Calculated properties

r²SCAN run on BeO (P63mc, hexagonal), intrinsic I2 fault on the (0001) plane, under 3% tensile strain along the plane's normal, counting the work against that constant stress finished: normal displacement across the fault (positive for expansion) = 0.006 angstrom, fault-induced potential step ΔV (electron potential energy), crossing towards the cation face = -0.196 eV
r²SCAN run on AlN (P63mc), extrinsic stacking fault on (0001) finished: normal displacement across the fault (positive for expansion) = 0.105 angstrom, fault-induced potential step ΔV (electron potential energy), crossing towards the cation face = -0.863 eV
r²SCAN run on BN (F-43m, cubic), coherent (111) twin boundary, a rotation twin, with 2×10²⁰ free holes per cm³ finished: normal displacement across the fault (positive for expansion) = 0.019 angstrom
r²SCAN run on I2 stacking fault on (0001) in a random wurtzite Ga0.833In0.167N alloy, without segregation finished: increase in separation across the fault, along the fault normal = 0.014 angstrom
r²SCAN run on SiC (F-43m, cubic), antiphase domain boundary on (110), after sliding sideways from the ideal structure, under 2% tensile biaxial strain in the plane finished: normal displacement across the fault (positive for expansion) = 0.082 angstrom
r²SCAN run on InAs (F-43m, cubic), coherent (111) twin boundary, a rotation twin, with 10×10²⁰ free holes per cm³ finished: normal displacement across the fault (positive for expansion) = 0.017 angstrom
r²SCAN run on Cu3Pd (Pm-3m, cubic), complex stacking fault (CSF) on (111), with a shift of 1/6[11-2] (remark: rough) finished: normal displacement across the fault (positive for expansion) = 0.02 angstrom
r²SCAN run on Au (Fm-3m, cubic), coherent (111) twin boundary, under 2% tensile biaxial strain in the plane (remark: rough) finished: normal displacement across the fault (positive for expansion) = 0.03 angstrom